First-principles data

α-quartz silica, V_O–H_i pair, charge 0, spin 1/2, about C1 symmetry, nucleus: O with 2 Si at 1.61 to 1.62 Å, 3.36 Å from the atom with the most spin by HSE06 (remark: this charge is never the stable one) -> isotropic ¹⁷O hyperfine constant A_iso -12.0 MHz, oxygen-17 anisotropic hyperfine constant b, defined by A∥ = a + 2b -2.00 MHz, e²qQ/h for ¹⁷O -5.40 MHz, nuclear quadrupole coupling asymmetry η 0.20, local spin population from Voronoi analysis 0.027 electrons, local s-channel spin population (PAW-sphere projection) 0.001 electrons
interstitial H in amorphous InGaZnO4 (cooled at 3 K/ps), 168-atom sample no. 1, Fermi level at the conduction band minimum, against ½H2 by HISS (remark: a learned potential made the glass; not checked against measurements) -> minimum formation energy among the sites for charge +1 -0.74 eV, most-stable-site formation energy (charge -1, only hydridic H counted at -1) 0.62 eV